Computed values

Crystal	Space group	System	Theory	Result
orthorhombic cesium strontium bromide (CsSrBr3)	No. 62	biaxial ε_∥ = +3%, (001) plane	DFT (PBE)	maximum distance from Cs to its first-shell neighbors 4.107 Å; lattice strain perpendicular to the (001) planes -3.684 %
monoclinic CsAuBr2Cl	No. 8	biaxial ε_∥ = -1%, (100) plane	DFT (PBEsol)	maximum distance from Cs to its first-shell neighbors 3.915 Å; lattice strain perpendicular to the (100) planes 1.030 %
orthorhombic CsPbSnI5	No. 69	-	DFT (PBE)	maximum distance from Cs to its first-shell neighbors 4.253 Å
CsCu2I3	Cmcm	-	r2SCAN meta-GGA	maximum distance from Cs to its first-shell neighbors 4.112 Å
Cs2Pb2Br3I3	Pmmm	at 0.5 GPa	DFT (PBEsol)	maximum distance from Cs to its first-shell neighbors 4.426 Å; volume strain ε_V -2.460 %
Cs2SnBr2I4	Imm2	+1.6% uniaxial strain along [001]	DFT (PBE)	maximum distance from Cs to its first-shell neighbors 4.271 Å; mean lateral strain ε_lat -0.449 %
orthorhombic Cs2Sn2Br3I3	No. 47	biaxial ε_∥ = -1.5%, (001) plane	DFT (PBE)	maximum distance from Cs to its first-shell neighbors 4.487 Å; lattice strain perpendicular to the (001) planes 0.460 %